Calculated properties

Formula	Symmetry	Case	Theory	Remark	Result
CaF2-type cobalt disilicide	-	+0.8% biaxial strain in the (001) plane	GFN1-xTB (tight binding)	-	lowest optical phonon at the zone centre (negative if imaginary) 294.1 cm⁻¹
Ge₃Si₇	#160	-	GFN1-xTB (tight binding)	-	lowest optical phonon at the zone centre (negative if imaginary) 48.29 cm⁻¹
Au₂SO₄ (aurous sulfate)	#70	-	PBE+D3(BJ)	-	lowest optical phonon at the zone centre (negative if imaginary) 18.21 cm⁻¹
TiS₂ (titanium disulphide)	#164	+3% biaxial strain in the (0001) plane, other dimensions held	LDA	-	lowest optical phonon at the zone centre (negative if imaginary) 149.9 cm⁻¹
LiCaSb	#129	-	PBEsol	-	lowest optical phonon at the zone centre (negative if imaginary) 78.26 cm⁻¹
SnGeTe₂	#123	-1% biaxial strain in the (100) plane	PET-OMat-S (machine-learned potential)	-	lowest optical phonon at the zone centre (negative if imaginary) -102.5 cm⁻¹
Cu₂CN₂	#139	-	PBEsol	-	lowest optical phonon at the zone centre (negative if imaginary) 51.67 cm⁻¹
LiEuHfWO₆	#216	-	SevenNet-0 (machine-learned potential)	-	lowest optical phonon at the zone centre (negative if imaginary) -201.2 cm⁻¹
Cd2SeTe	R3m	+3% biaxial strain in the (0001) plane	vdW-DF2	-	lowest optical phonon at the zone centre (negative if imaginary) 27.34 cm⁻¹
R8 Si	R-3	+0.5% biaxial strain in the (0001) plane	spline MEAM (force field)	doubtful: this method may have relaxed the cell to another structure than the given one	lowest optical phonon at the zone centre (negative if imaginary) 119.7 cm⁻¹
SiGe	#53	+1.5% shear strain between [100] and [010]	Tersoff (force field)	-	lowest optical phonon at the zone centre (negative if imaginary) 118.7 cm⁻¹
Hg2CuTi-type Ti₂CoSi	-	-	PBE	-	lowest optical phonon at the zone centre (negative if imaginary) 200.6 cm⁻¹
ZrPtGe	F-43m	-	PBEsol	-	lowest optical phonon at the zone centre (negative if imaginary) 177.6 cm⁻¹; mean electronic relative permittivity 17.24
WMoN₂	#26	-	SevenNet-l3i5 (machine-learned potential)	-	lowest optical phonon at the zone centre (negative if imaginary) 72.27 cm⁻¹
ilmenite potassium metaantimonate	-	-	PBEsol	-	lowest optical phonon at the zone centre (negative if imaginary) 130.6 cm⁻¹; mean electronic relative permittivity 3.232; long-wavelength refractive index (mean over directions) 1.798; birefringence (extraordinary less ordinary index) -0.189
Al₂AsSb	#156	-	PET-MAD-S 1.6 (machine-learned potential)	-	lowest optical phonon at the zone centre (negative if imaginary) 64.60 cm⁻¹
GaAlAs2	P3m1	-	PBEsol	-	lowest optical phonon at the zone centre (negative if imaginary) 61.87 cm⁻¹
PbSnSeTe	#160	-	vdW-DF	-	lowest optical phonon at the zone centre (negative if imaginary) 43.39 cm⁻¹
CaZn₃O₄	#38	-	rigid-ion Morse (force field)	-	lowest optical phonon at the zone centre (negative if imaginary) 76.89 cm⁻¹
HgZnS₂	#156	on the lattice of HgZnSe2	PET-OMat-S (machine-learned potential)	-	lowest optical phonon at the zone centre (negative if imaginary) 43.92 cm⁻¹
Sc₂InN₃	#164	+3% biaxial strain in the (0001) plane, other dimensions held	r2SCAN+D3(BJ)	-	lowest optical phonon at the zone centre (negative if imaginary) 110.5 cm⁻¹; mean electronic relative permittivity 8.587
InGa₃N₄	#6	-1% uniaxial strain along [010]	PBE	-	lowest optical phonon at the zone centre (negative if imaginary) 101.1 cm⁻¹
Ga₂Al₂N₃Sb	#6	-	PET-MAD-S 1.6 (machine-learned potential)	-	lowest optical phonon at the zone centre (negative if imaginary) 88.36 cm⁻¹
cubic gallium mononitride	-	-1.2% biaxial strain in the (110) plane	PW91	-	lowest optical phonon at the zone centre (negative if imaginary) 567.8 cm⁻¹